non-crystalline HfO$_2$ with 6.7 F atoms per square nanometre, reaction Hf* + 4 F* + HNMe2(g) → Hf vacancy + HfF3(NMe2)(g) + HF(g) at a top Hf atom (originally bonded to 5 F and 1 O), surface unit cell of 1.19 nm² by HSE06-D3(BJ)//r²SCAN+rVV10 (remark: r2SCAN+rVV10 missed its lab check on which materials etch; one patch of a glass that a learned potential made; the surface is metastable, as it has a lower form) -> overall reaction energy per atom removed 5.02 eV
β-Ga$_2$O$_3$(010) slab with a fluorinated surface holding 11.6 F per nm², reaction Ga* + 3 F* + 2 Hacac(g) → Ga vacancy + GaF(acac)2(g) + 2 HF(g) at a top Ga atom (originally bonded to 3 F and 2 O), surface unit cell of 1.37 nm² by RPBE//r²SCAN+rVV10 (remark: r2SCAN+rVV10 missed its lab check on which materials etch; the surface is metastable, as it has a lower form) -> overall reaction energy per atom removed 1.76 eV
amorphous Al2O3 with 7.2 F per nm², reaction Al* + 3 F* + Hhfac(g) → Al vacancy + AlF2(hfac)(g) + HF(g) at a top Al atom (originally bonded to 2 O and 2 F), 1.11 nm² cell by r²SCAN+rVV10 (remark: this method missed its lab check on which materials etch; one patch of a glass that a learned potential made; the surface is metastable, as it has a lower form) -> overall reaction energy per atom removed 2.37 eV
NiCl$_2$(10-14) slab, reaction Ni* + 2 Cl* + dmpe(g) → Ni vacancy + NiCl2(dmpe)(g) (dmpe = 1,2-bis(dimethylphosphino)ethane) at a top Ni atom (originally bonded to 5 Cl), surface unit cell of 1.44 nm² by RPBE//r²SCAN+rVV10 (remark: not checked against measurements; another spin state is close in energy) -> overall reaction energy per atom removed -1.10 eV